Computed values

Within rMS-RPBEl, Zr3HfCN3 (space group Amm2) is found to have an electronic DOS in a window of about ±0.2 eV centered on the Fermi energy of 0.271 states/eV per atom.
Within r2SCAN+rVV10, Nb5Ru intermetallic (space group P4/mmm, tetragonal) (+1.6% uniaxial strain along [100]) is found to have an electronic DOS in a window of about ±0.2 eV centered on the Fermi energy of 0.756 states/eV per atom.
Co2SiGe2 (space group P-3m1, trigonal) was studied in HSE06 hybrid DFT, where its electronic DOS in a window of about ±0.2 eV centered on the Fermi energy equals 0.281 states/eV per atom.
Within r2SCAN meta-GGA, zirconium aluminum carbide (Zr2AlC) (space group R3m, rhombohedral) (on the lattice of Ti2AlC) is found to have an electronic DOS in a window of about ±0.2 eV centered on the Fermi energy of 0.606 states/eV per atom and a mean carrier speed at the Fermi energy of 3.324 10⁵ m/s.
Within r2SCAN+SOC, TiRh5 intermetallic (space group Cmmm, orthorhombic) is found to have an electronic DOS in a window of about ±0.2 eV centered on the Fermi energy of 1.003 states/eV per atom.
Within mBEEF, Ba2AlAu intermetallic (space group Amm2, orthorhombic) is found to have an electronic DOS in a window of about ±0.2 eV centered on the Fermi energy of 0.683 states/eV per atom and a mean carrier speed at the Fermi energy of 3.352 10⁵ m/s.
Zr2ZnIn (space group Pmmm) was studied in HSE06 hybrid DFT, where its electronic DOS in a window of about ±0.2 eV centered on the Fermi energy equals 0.542 states/eV per atom, its mean carrier speed at the Fermi energy equals 4.456 10⁵ m/s, its G_VRH equals 46.39 GPa, its E_Hill equals 120.8 GPa, its Poisson's ratio νH in the Hill approximation equals 0.302 and its polycrystalline longitudinal sound velocity equals 4.686 km/s.
Within r2SCAN meta-GGA, zirconium nitride (Zr4N) (space group Cmmm, orthorhombic) is found to have an electronic DOS in a window of about ±0.2 eV centered on the Fermi energy of 0.586 states/eV per atom.
Si2Ge3C (space group Imm2, orthorhombic) (+2.25% shear strain between [010] and [100]) was studied in DFT (PBEsol), where its electronic DOS in a window of about ±0.2 eV centered on the Fermi energy equals 0.050 states/eV per atom, its E(ε) − E(0) equals 1.383 meV per atom and its τ equals 1.110 GPa.
Within HSE06 hybrid DFT, ZnPt2In intermetallic (space group Pmm2, orthorhombic) (+1% biaxial strain in the (010) plane) is found to have an electronic DOS in a window of about ±0.2 eV centered on the Fermi energy of 0.228 states/eV per atom, a mean carrier speed at the Fermi energy of 12.45 10⁵ m/s, an E(ε) − E(0) of 2.473 meV per atom and an average in-plane stress (tensile positive) of 2.548 GPa.
Within HSE06 hybrid DFT, TaGa intermetallic (space group Cmcm, orthorhombic) is found to have an electronic DOS in a window of about ±0.2 eV centered on the Fermi energy of 0.179 states/eV per atom and a mean carrier speed at the Fermi energy of 5.500 10⁵ m/s.
Within r2SCAN meta-GGA, titanium tantalum gallium carbide (TiTaGaC) (space group P-3m1, trigonal) (+3% biaxial strain in the (0001) plane) is found to have an electronic DOS in a window of about ±0.2 eV centered on the Fermi energy of 0.328 states/eV per atom, an E(ε) − E(0) of 26.89 meV per atom and an average in-plane stress (tensile positive) of 9.812 GPa.
Ti2NbMoN2 (space group Imm2) was studied in HISS, where its electronic DOS in a window of about ±0.2 eV centered on the Fermi energy equals 0.342 states/eV per atom.
MgTaCo2 intermetallic (space group P4/mmm, tetragonal) was studied in MS-B86bl, where its electronic DOS in a window of about ±0.2 eV centered on the Fermi energy equals 0.510 states/eV per atom, its mean carrier speed at the Fermi energy equals 3.750 10⁵ m/s, its spin polarization near EF equals 41.03 % and its maximum spin magnetic moment on a single atom equals 0.928 Bohr magnetons.
MnP-type IrSi (space group Pnma) was studied in DFT-LDA, where its electronic DOS in a window of about ±0.2 eV centered on the Fermi energy equals 0.448 states/eV per atom.
β-W (+2.4% biaxial strain in the (110) plane, other dimensions held) was studied in DFT (PBEsol), where its electronic DOS in a window of about ±0.2 eV centered on the Fermi energy equals 0.325 states/eV per atom, its E(ε) − E(0) equals 39.17 meV per atom and its average in-plane stress (tensile positive) equals 15.49 GPa.
Within HSE06 hybrid DFT, ordered Ta1.5Nb0.5Cr (space group P4/mmm, tetragonal) is found to have an electronic DOS in a window of about ±0.2 eV centered on the Fermi energy of 0.794 states/eV per atom.
Within r2SCAN meta-GGA, Hf2Mn3Ir intermetallic (space group R-3m, rhombohedral) (-1% biaxial strain in the (11-20) plane) (remark: not the ground state) is found to have an electronic DOS in a window of about ±0.2 eV centered on the Fermi energy of 0.641 states/eV per atom, a spin polarization near EF of 5.86 %, a maximum spin magnetic moment on a single atom of 3.186 Bohr magnetons, an E(ε) − E(0) of 3.372 meV per atom and an average in-plane stress (tensile positive) of -3.107 GPa.
Within HSE06 hybrid DFT, Y2Si3Al3 (space group Pmmm) (remark: doubtful: the k-mesh, or the interpolation on it, may be too coarse) is found to have an electronic DOS in a window of about ±0.2 eV centered on the Fermi energy of 0.409 states/eV per atom.
Within r2SCAN meta-GGA, HfPtPdAu intermetallic (space group I-4m2, tetragonal) is found to have an electronic DOS in a window of about ±0.2 eV centered on the Fermi energy of 0.277 states/eV per atom and a mean carrier speed at the Fermi energy of 6.890 10⁵ m/s.
ZrAg2Au (space group I4/mmm) was studied in r2SCAN meta-GGA, where its electronic DOS in a window of about ±0.2 eV centered on the Fermi energy equals 0.572 states/eV per atom, its mean carrier speed at the Fermi energy equals 4.357 10⁵ m/s, its G_VRH equals 38.25 GPa, its E_Hill equals 104.7 GPa, its C11 equals 166.8 GPa and its C12 equals 122.9 GPa.
Cu2In2Sn intermetallic (space group P-3m1, trigonal) was studied in rSCAN, where its electronic DOS in a window of about ±0.2 eV centered on the Fermi energy equals 0.311 states/eV per atom.
MgPd2Ga intermetallic (space group Cmcm, orthorhombic) was studied in r2SCAN meta-GGA, where its electronic DOS in a window of about ±0.2 eV centered on the Fermi energy equals 0.367 states/eV per atom.
Within DFT (PBEsol), CdBiP (space group I212121) is found to have an electronic DOS in a window of about ±0.2 eV centered on the Fermi energy of 0.038 states/eV per atom, a G_VRH of 17.81 GPa, an E_Hill of 46.00 GPa, a Poisson's ratio νH in the Hill approximation of 0.291, a polycrystalline longitudinal sound velocity of 2.862 km/s and a S-wave velocity of the polycrystalline material of 1.553 km/s.
La3ZnIn2 intermetallic (space group P4/mmm, tetragonal) was studied in SCAN+rVV10, where its electronic DOS in a window of about ±0.2 eV centered on the Fermi energy equals 0.815 states/eV per atom.
calcium copper fluoride (CaCuF6) (space group R-3, rhombohedral) (+0.8% biaxial strain in the (0001) plane) was studied in r2SCAN meta-GGA (remark: doubtful: the average over energy may be far from the value at the Fermi level itself, and can even change the other way), where its electronic DOS in a window of about ±0.2 eV centered on the Fermi energy equals 0.654 states/eV per atom.
barium lanthanum indium nitride (BaLa2InN) (space group P4/mmm, tetragonal) was studied in MS-B86bl, where its electronic DOS in a window of about ±0.2 eV centered on the Fermi energy equals 0.719 states/eV per atom.
Within HSE06 hybrid DFT, Pd2AuZn3 intermetallic (space group P4/mmm, tetragonal) is found to have an electronic DOS in a window of about ±0.2 eV centered on the Fermi energy of 0.210 states/eV per atom.
cobalt aluminum silicide (CoAlSi) (space group F-43m, cubic) was studied in LDA (VWN), where its electronic DOS in a window of about ±0.2 eV centered on the Fermi energy equals 0.646 states/eV per atom and its mean carrier speed at the Fermi energy equals 5.612 10⁵ m/s.
Within rev-vdW-DF2, YNi2Al intermetallic (space group P63/mmc, hexagonal) is found to have an electronic DOS in a window of about ±0.2 eV centered on the Fermi energy of 0.573 states/eV per atom.
Within LDA (VWN), CaMgPb intermetallic (space group P4/nmm, tetragonal) (at 2 GPa) is found to have an electronic DOS in a window of about ±0.2 eV centered on the Fermi energy of 0.192 states/eV per atom.
Within revTPSS, Mg2Zr2Al intermetallic (space group I4/mmm, tetragonal) is found to have an electronic DOS in a window of about ±0.2 eV centered on the Fermi energy of 0.622 states/eV per atom.